Calculated properties

formula  space group  functional  G-modulus [GPa]  modulus of elasticity in tension [GPa]
Zr2ZnAl3  Cmmm  r2SCAN  79  190
YVB4  Pbam  r2SCAN  204  464
Zr5Si4  P41212  PBEsol  91  225
Dy₂RuCd₂  I4/mmm, #139  r2SCAN  33  87
Mg₂As₂O₇·2H₂O  P2₁/c, #14  r2SCAN  38  93
Li₃Ti₂V₃O₁₀  P-1, #2  r2SCAN+U  67  163
Mo4Co2C  Fd-3m  r2SCAN  136  351
ScPd₆Si₄  P-6m2, #187  r2SCAN  55  150
CuHgInTe₃  Cc, #9  r2SCAN+rVV10  18  49
CuBe  Pm-3m  r2SCAN  81  206
ordered Hf₁.₅Ti₀.₅InC  P3m1, #156  r2SCAN  101  244
Heusler PrAu₂In  -  r2SCAN  17  48
SrLa2WO7  P21/c  r2SCAN  53  137
Sc₃Ni₆Ge₂  Im-3m, #229  r2SCAN  75  191
Ca₃IrZn₂  Pnma, #62  PBEsol  20  51
Lu₃Co₂Si₃  Cmcm, #63  r2SCAN  84  203